| Crystal | Space group | Case | Theory | Remark | Result |
|---|---|---|---|---|---|
| Mg and Si co-doped wurtzite AlN (16.7% and 16.7% of cation sites, respectively) | - | (0001) film at -3% biaxial strain, one quasi-random Al32Mg8Si8N48 cell, lowest unconstrained path found for polarization reversal in 48 formula units | HSE06 on r2SCAN+rVV10 geometries | not checked against measurements | polarisation switching barrier 87.3 meV per formula unit |
| near-interface Ti_Ga in an a-Al2O3/a-InGaZnO4 stack | - | 0.5 Å into the amorphous InGaZnO4 from interface 2, at a site bonded to 5 O | HSE06 hybrid DFT | one site in one model | net spin moment of the cell at charge 0 1 μB; length of the shortest bond formed by the Ti atom, with O, charge state 0 1.880 Å; IAO partial charge on Ti (charge state 0) 1.40 e; largest local magnetic moment by Hirshfeld analysis, on Ti, charge state 0 0.86 μB |
| zinc blende AlN with Ga on 16.7% of the cation sites and La on 16.7% of the cation sites | - | stress-free, one quasi-random Al32Ga8La8N48 cell | r2SCAN+rVV10 | not checked against measurements; sensitive to the k-mesh or electronic state | relative energy (wurtzite phase = 0) 26.5 meV per formula unit |
| monoclinic ZrO2 | - | Pb at the Zr position (Pb(Zr)), net spin 1 μB at charge +1 and 0 μB at charge 0 | HSE06 hybrid DFT | the host also self-traps holes; from an extrapolated curve; such barriers missed their lab check, and real ones can be far lower | classical hole capture barrier at charge 0 from the configuration coordinate diagram 0.14 eV; hole capture barrier from Marcus theory (initial charge state 0) 0.17 eV |
| amorphous In-Ga-Zn-O (In:Ga:Zn = 2:1:3) | - | Zn atom (bonded to 4 O; 2.84 Å from the defect) at interstitial H (charge -1; as H on metal; nearest metals Zn at 1.7 Å, In at 1.8 Å, Zn at 2.7 Å, Zn at 2.8 Å and Zn at 3.0 Å) | LAK on r2SCAN geometries | such values missed their lab check; a learned potential made the glass; usually not the lowest form at this charge; includes a lasting rearrangement of the glass | electric quadrupole interaction constant C_Q(⁶⁷Zn) 24.9 MHz |
| TS2 for aqueous cleavage of the Ge-Ge bond of GeH(GeH3)2-GeH3 (germanium cluster model) by NH2O⁻ | - | 3 further explicit waters, etchant at 1 mol/L, direct path with no adduct; at this point: H transfer | ωB97M-V/SMD//B3LYP-D4 | - | intrinsic atomic orbital partial charge on the central germanium atom 0.53 e; partial charge on the leaving germanium from intrinsic atomic orbital analysis -0.02 e |
| α-cristobalite SiO2(101) slab with 4.9 single Si–OH groups per square nanometer of surface | - | reaction O-W(NtBu)2(NMe2)* + H2O + H2O → O-W(NtBu)2(OH)* + HNMe2 + H2O (co-reactant's ligand exchange; following O-H* + W(NtBu)2(NMe2)2 → O-W(NtBu)2(NMe2)* + HNMe2; the grafted W is bonded to one O of the surface), 1.63 nm² cell | HSE06-D3(BJ)//r2SCAN+rVV10 | r2SCAN+rVV10 missed its lab check on barriers | activation energy from the adsorbed state 0.40 eV; transition-state energy relative to the separated reactants -0.13 eV; reverse barrier from the adsorbed products 1.10 eV; overall kinetic barrier (largest E_later − E_earlier over all pairs of states, counting desorption) 1.40 eV |
| amorphous In-Ga-Zn-O (In:Ga:Zn = 1:2:1) | - | O atom (bonded to 2 In and 1 Ga; 3.55 Å from the defect) at an O vacancy holding two H (charge 0; as two H on metals; the missing O was bonded to 2 Ga and 1 Zn; nearest metals Zn at 1.7 Å, Ga at 1.9 Å, Ga at 2.1 Å, Ga at 3.1 Å and Zn at 3.3 Å) | r2SCAN meta-GGA | not checked against measurements; a learned potential made the glass; with the core hole its sign may differ | O 1s XPS binding energy shift (initial-state approximation) referenced to the mean of all O sites in the defect-free film -0.44 eV; O 1s binding energy shift in the initial-state approximation, relative to the same atom without the defect -0.06 eV |
| reaction SiH2Cl2* → SiHCl2* + H* on Ni-terminated δ-Ni2Si(100) (axes b < a < c) precovered with 2.9 CH2CHCH2 per nm² | - | 1.05 nm² cell | harmonic transition-state theory on rev-vdW-DF2 | this method missed its lab check on clean surfaces' barriers; the layer rearranges into a higher form than its reference, and a lower one may exist | base-10 logarithm of the forward reaction rate constant in s⁻¹ at 200 °C 12.9; base-10 logarithm of the forward reaction rate constant in s⁻¹ at 300 °C 12.9; base-10 logarithm of the forward reaction rate constant in s⁻¹ at 400 °C 12.9; log10 of the reverse reaction rate per site in s⁻¹ at unit coverages and 300 °C 12.1; log10(s_r) at 300 °C, with s_r the reactive sticking coefficient without blocking by the layer 0.0 |
| bare, unpassivated (10-10) AlN | - | C atom (in C4H10Al; bonded to 3 H and C; C-C 1.55 Å) of reacted AlEt3 (split into C4H10Al (on Al and N) and C2H5 (on Al)), coverage 1.08 per nm² | HSE06 ΔSCF on r2SCAN+rVV10 geometries | not checked against measurements; other products may be lower | C 1s core-level shift with respect to C bound to 3 H and one C in gas-phase triethylaluminum -0.40 eV |
| a shorted capacitor of polar (Pca21) HfO2 (001) between Ag(111) electrodes | - | 8 cation planes thick, fcc Ag strained to fit the film, abrupt single-domain model, polarization counted from cubic fluorite | PBEsol with a finer k-mesh on r2SCAN+rVV10 geometries | the same calculation in r2SCAN+rVV10 missed its lab check; includes any change in the interface's bonding | ΔΦ_B for electrons (P away from electrode − P toward electrode) 0.06 eV |
| surface reaction WCl5* → WCl4* + Cl* on silicon-terminated tetragonal WSi2(112) precovered with 3.2 N(CH3)2/nm² | - | 1.24 nm² cell | rev-vdW-DF2 | this method missed its lab check on clean surfaces' barriers; only an estimate, as no saddle converged | activation barrier relative to the adsorbed reactant 0.13 eV; transition-state level on the energy profile, with the gas-phase reactant as zero -1.83 eV; E_TS(covered) − E_TS(clean), both relative to the gas phase 0.97 eV |
| molybdenum silicide (MoSi2) | No. 139 | free-standing (110) nanofilm (thickness 1.13 nm), 5 atomic layers, with 5.6 Cl atoms/nm² adsorbed in an ordered layer on the top face, 300 K, current along [1-10] | RPBE on rescaled r2SCAN geometries | not checked against measurements | width-normalised ballistic conductance for a chemical potential shift of -0.2 eV 4.86 G₀/nm; width-normalised ballistic conductance for a chemical potential shift of -0.1 eV 4.78 G₀/nm; width-normalised ballistic conductance for a chemical potential shift of +0.1 eV 5.46 G₀/nm; width-normalised ballistic conductance for a chemical potential shift of +0.2 eV 5.78 G₀/nm |
| the reaction CH3CH2I* → CH3CHI* + H* on Ru(0001) precovered with 4.9 C2H5 per nm² | - | 1.02 nm² cell | rev-vdW-DF2 | the layer has a lower arrangement that the search missed; the barrier may be too high, as the path starts above the reactants' lowest state; the layer rearranges into a higher form than its reference, and a lower one may exist; the search may have missed a lower arrangement of the layer; a reactant or product has no intact minimum | C–H distance in the transition state, breaking bond 1.46 Å; absolute value of the transition-state imaginary frequency, frozen slab 904 cm^-1; net Bader charge on the adsorbate in the activated complex -0.08 e; ΔZPE‡ (forward) -0.15 eV |
| ZrO2 in the monoclinic P21/c structure, Sc content 6.25% of cation sites, oxygen-vacancy content 1.56% compensating and 3.12% uncompensated, per oxygen site | - | stress-free, one quasi-random Zr30Sc2O61 cell | DFT-LDA | not checked against measurements | ΔE relative to the polar Pca2_1 phase -30.6 meV per formula unit |
| bare W(110) | - | Zr atom (bonded to 4 N) of intact adsorbed Zr(NMe2)4, coverage 0.88 per nm² | RPBE ΔSCF on r2SCAN+rVV10 geometries | not checked against measurements; at best metastable, as a reacted form is lower; less sure for a transition metal in a compound | core-level Zr 3d5/2 binding-energy shift (relative to Zr bonded to 4 N in gaseous Zr(NMe2)4, after adding the adsorbate-free surface's work function) -0.69 eV |
| Pca2₁ ZrO2 with 6.25% Ce on the cation sites | - | (001) film at +3% biaxial strain, one quasi-random Zr30Ce2O64 cell, uniform polarization reversal with oxygen crossing the cation planes, through Pbcm | r2SCAN+rVV10 | not checked against measurements | polarisation switching barrier 144.2 meV per formula unit; energy offset of the reversed-polarization state from the starting state, without dopant migration -0.1 meV per formula unit; ferroelectric polarization P_s along c, half of the total reversal 2P_s 74.5 μC cm⁻² |
| rutile GeO2 (P42/mnm) doped with Sb on 2.08% of the Ge sites (7.5×10²⁰ cm⁻³) | - | periodic array of neutral dopants, at the undoped r2SCAN lattice, no spin-orbit coupling | LAK on r2SCAN geometries | the same calculation in HSE06 missed its lab check | E_F − E_V 3.690 eV; blue shift of the absorption edge 0.971 eV; optical effective mass of electrons m*_opt 0.420 m₀; bare plasma frequency ω_p 1.56 eV |
| bare TiN(100) | - | C atom (in C2H5; bonded to 2 H and C, and to Ti of the surface) of the adsorbed product of the step GaEt3 → GaEt2* + Et*, coverage 0.86 per nm² | RPBE ΔSCF on r2SCAN+rVV10 geometries | its lab check passed, but had no case like this; the product may have lower forms | C 1s core-level binding energy (CLBE, Fermi-level reference, aligned to one measured peak) 283.27 eV |
| complex of one nitrogen vacancy and 2 fluorine atoms near the interface of Al2O3 on Al0.25Ga0.75N(0001) | - | 1.5 Å into the Al0.25Ga0.75N from interface 1, the Ga face, (0001), of Al0.25Ga0.75N against Al2O3 | TASK | one site in one model; shallow levels aren't counted; includes a wider rearrangement of the stack | stable charge state q at E_F = E_V (Al0.25Ga0.75N) 1 e; thermodynamically stable charge state at E_F = E_CBM in Al0.25Ga0.75N -1 e |
| Si dangling bond back-bonded to two C and one O near the SiO2/3C-SiC(001) interface | - | 0.8 Å into the 3C-SiC from interface 1, total charge 0, reaction: Si• + HF → Si-F + H | LC-ωPBE | one path at one site in one model; the released atom ends up bonded, not free; not checked against measurements | energy change from the isolated neutral dangling bond and gaseous HF to the initial state -0.14 eV; energy of the transition state with respect to the neutral dangling bond plus free HF 1.41 eV |
| amorphous InZnO_x (In/Zn = 5/1) | - | In atom (bonded to 6 O at 2.05 to 2.34 Å), defect-free, quenched sample 5 | r2SCAN meta-GGA | such values missed their lab check, which had only other elements; a learned potential made the glass | ¹¹⁵In C_Q 270 MHz; EFG asymmetry parameter η 0.81 |
| 4H-SiC | - | Hg at the Si position (Hg(Si)), 4H polytype, charge 0, spin 1, on the hexagonal site of Si, about Cs symmetry, nucleus: C with 3 Si at 1.84 to 1.86 Å and 1 Hg at 2.19 Å, 3.54 Å from the atom with the most spin, mean of 2 alike | HSE06 hybrid DFT | - | ¹³C Fermi contact term a 15.8 MHz; dipolar ¹³C hyperfine coupling constant T (A∥ = a_iso + 2T) 17.1 MHz; spin density integrated over the atom's Voronoi cell 0.376 electrons; s-orbital spin population in the atom's PAW sphere 0.011 electrons; atomic p spin population ρ_p (PAW sphere) 0.207 electrons |
| hydroxylated hexagonal La2O3(0001), with 10.0 OH per nm² | - | etch step *La + *OH + HF(g) → *La-F + H2O(g) (HF turning OH into H2O), 1.20 nm² cell | HSE06-D3(BJ)//r2SCAN+rVV10 | the surface has many forms, and lower ones may exist; the surface is metastable, as it has a lower form | calculated band gap of the thin slab before the reaction step, including surface states 4.35 eV; energy of the highest occupied state of the initial slab, referenced to vacuum -5.24 eV; lowest unoccupied orbital energy of the initial slab on the absolute vacuum scale -0.89 eV; calculated E_g (thin slab with surface states, after the step, any gaseous product desorbed) 4.41 eV; highest occupied eigenvalue of the reacted slab, referenced to the vacuum level, with no gas-phase products present -5.25 eV; position of the slab's lowest empty electronic level after the step and loss of any gaseous product (vacuum level set to zero) -0.84 eV |
| sinoite (Si2N2O) | - | Cu at the Si position (Cu(Si)), net spin 4 μB at charge +1 and 3 μB at charge 0 | DD-r2SCAN | such values missed their lab check | vertical emission energy for recombination of a conduction band electron with the defect in charge state +1 5.60 eV; E_opt (vertical), electron photoionization to the conduction band from charge 0 7.54 eV; vertical emission energy for radiative capture of a hole by the defect in charge state 0 0.51 eV; vertical photoionisation energy for hole release from charge state +1 2.45 eV |
| aqueous half-reaction [TiOF4]²⁻ + H2O + H⁺ + e⁻ ⇌ [TiF4(OH)(H2O)]²⁻ | - | - | ωB97M-V/SMD//B3LYP-D4 with no outer waters | this method missed its lab check; the method's mean absolute error on like measurements is 0.49 V | standard redox potential (vs. SHE) -0.62 V |
| Y-O bond-breaking step in the wet etch of Y(OH)2(H2O)-OSi(OH)3 (cluster model of Y silicate) by aqueous H2O2 (O-O bond retained) | - | 3 further explicit waters, etchant at 1 mol/L, a path on which the metal first binds the new group | PBE0-D3(BJ)/SMD//B3LYP-D4 | this method missed its lab check; the change with temperature is unreliable; the metal has fewer neighbors than in many solids, so may react far more easily than its film; the metal may hold too few waters; ωB97M-V's barriers on metals are below measured ones; forms with a further bridge, which can be much lower, were left out | lg(k/s⁻¹) per bond from Eyring theory at 80 °C and c(etchant) = 1 mol/L 7.6 |
| oxygen vacancy (V_O) in the vicinity of the SiO2/Ge(001) interface | - | 2.8 Å into the amorphous SiO2 from interface 2, at a site bonded to 2 Si | HSE06 hybrid DFT | one site in one model | net spin moment of the cell at charge 0 0.00 μB; smallest Si-Si interatomic distance across the vacant site (charge state 0) 2.36 Å |
| reaction CoCl2* + Al* → AlCl* + CoCl* on Al/Co-terminated CoAl(110) precovered with 14.3 Al per nm² | - | 0.91 nm² cell | rev-vdW-DF2 | the barrier may be too low, as DFT didn't follow the whole path; DFT didn't follow the whole path | Co–Cl distance in the transition state, breaking bond 3.06 Å; Cl···Al distance in the TS geometry (bond making) 2.17 Å; absolute value of the transition-state imaginary frequency, frozen slab 54 cm^-1; net Bader charge on the adsorbate in the activated complex -2.32 e; ΔZPE‡ (forward) -0.01 eV |
| near-interface oxygen vacancy in a-HfO2/a-In2O3 | - | 5.0 Å into the amorphous In2O3 from interface 1, at a site bonded to 4 In | HISS | one site in one model; shallow levels aren't counted; the defect moves or rebonds away from this site; a lower structure may be missing | stable defect charge from VBM to CBM of amorphous In2O3 2 e |
| bixbyite Y2O3 | - | H in an interstitial position adjacent to H in an interstitial position (H(i)–H(i)), charge -1, spin 1/2, about C3 symmetry, nucleus: H with 6 O at 2.40 to 2.54 Å and 4 Y at 2.45 to 2.49 Å, part of the defect and with the most spin | PBEsol on HSE06 geometries | this charge is never the stable one | ¹H Fermi contact coupling 920 MHz; ¹H anisotropic hyperfine constant b (A∥ = a + 2b) 0.77 MHz; spin density integrated over the atom's Voronoi cell 0.526 electrons |
| CNH(a) → NH(a) + C(a) on the platinum (111) surface | - | - | rev-vdW-DF2 | not checked against measurements | ΔE_rxn (species adsorbed separately) 0.07 eV |